Computed values

Hf<sub>0.5</sub>Zr<sub>0.5</sub>O<sub>2</sub> with the monoclinic P21/c structure and 12.5% cationic substitution by Ti, epitaxial constraint: polar phase (111), biaxial strain +2%, orientation of lowest energy for this phase, 1 SQS, Hf<sub>14</sub>Zr<sub>14</sub>Ti<sub>4</sub>O<sub>64</sub>
functional: r²SCAN+rVV10
remark: not checked against measurements
short lattice constant of the pseudocubic cell: 4.917 Å
intermediate pseudo-cubic cell parameter: 5.095 Å
largest pseudocubic lattice parameter: 5.281 Å